Simulation summary

| Formula | Space group | Functional | Heat of formation [eV/atom] |
|---|---|---|---|
| IrCu3 | P-6m2, no. 187 | GGA-PBEsol | 0.09 |
| K2HgBr3Cl | Cm, no. 8 | PET-OMat-S+D3(BJ) (machine-learned potential) | -1.48 |